At the r²SCAN molecular dynamics level, a recoiling Al atom in AlSb [F-43m] (bonded to 4 Sb, 144-atom cell at 0 K, kicked along [-1 1 0.2], 43° from pointing at a bonded neighbour, on a line that passes 0.6 Å from the Al atom 4.3 Å ahead, one trajectory after a recoil of 9.95 eV) shows a number of surviving Al vacancies of 1, a number of surviving Sb vacancies of 0.00, a final N_int + N_off-site + N_antisite of 1, a number of atoms relocated to another lattice site of their own species of 0.00 and a final displacement of the primary knock-on atom of 5.2 Å.